Computed values

## triclinic C11H12ClNO4 (#2)
r²SCAN+rVV10 results
CBM effective mass: 9.30 mₑ

## monoclinic C8H4N8 (#4)
r²SCAN+rVV10 results
occupation n_2p per C atom: 2.7
barycentre of the filled part of the C 2p band referenced to the valence band edge Ev: -4.96 eV
occupation n_1s per H atom: 0.7
barycentre of the filled part of the H 1s band referenced to the valence band edge Ev: -5.46 eV
occupation n_2p per N atom: 3.1
barycentre of the filled part of the N 2p band referenced to the valence band edge Ev: -4.53 eV

## monoclinic SrGeVO5 (#15)
HSE06 results
largest magnitude of the magnetisation integrated over one V-centred atomic sphere: 0.79 μ_B

## MnC10O2N8H8 (P-1)
r²SCAN+rVV10 results
average QTAIM atomic volume of Mn: 9.6 Å^3
average QTAIM atomic volume of C: 8.7 Å^3
average QTAIM atomic volume of O: 15.2 Å^3
average QTAIM atomic volume of N: 16.1 Å^3
average QTAIM atomic volume of H: 6.1 Å^3

## tetragonal Hf2MnGa (#123)
r2SCAN results
E_form: -0.29 eV/atom

## monoclinic Sr5W3O14 (#9)
r²SCAN shifted to the HSE06 gap results
photon energy hν at the 1 per micron onset of direct absorption: 4.44 eV
theoretical excess of the optical onset over the energy gap: 0.60 eV
photon energy hν at the 10 per micron onset of direct absorption: 4.82 eV
direct-transition absorption coefficient α(589 nm): 0.00 per μm
ideal solar conversion efficiency of a 0.5 micron thick PV cell without phonon-assisted absorption: 0.0 %

## monoclinic CuCo3(PO4)4 (#6)
r²SCAN+U results
electron density-of-states effective mass: 3.0 mₑ
conduction-band effective DOS at room temperature: 1.3e+20 cm⁻³
energy offset of the next same-spin conduction band: 0.46 eV
effective mass (holes): 7.1 mₑ
hole density-of-states effective mass: 10 mₑ
effective valence band density of states (300 K): 8.4e+20 cm⁻³

## orthorhombic Ho3TaO7 (#20)
r2SCAN results
splitting of the top two valence bands: 0.06 eV

## Tl(IO3)3 (R-3)
r²SCAN+rVV10 results
E_form: -0.44 eV/atom

## orthorhombic C7H8N2O3 (#62)
r²SCAN+rVV10 results
volume: 8.7 Å^3/atom

## tetragonal YScRh2 (#123)
r2SCAN results
EFG tensor eigenvalue Vzz for Rh: 0.98 ×10²¹ V/m²
ηQ(Rh): 0.00

## La2WN3 (Immm)
r2SCAN results
mean atoms-in-molecules (AIM) charge on La: 1.78 e
mean atoms-in-molecules (AIM) charge on W: 1.47 e
mean atoms-in-molecules (AIM) charge on N: -1.68 e